Calculated properties

| crystal | space group | functional | remark | Ta<sub>2</sub>O<sub>5</sub>–Nb<sub>2</sub>O<sub>5</sub> mixing energy (Pbam endmembers as reference) [meV atom⁻¹] |
|---|---|---|---|---|
| tantalum niobium oxide TaNbO<sub>5</sub> | #26 | DFT (r2SCAN) | doubtful: it includes the strain energy of another functional's geometry | 1.732 |